Calculated properties

- ordered Ag2Al0.5Ga0.5BS4 (C2, monoclinic): r2SCAN ΔEf -0.6 eV per atom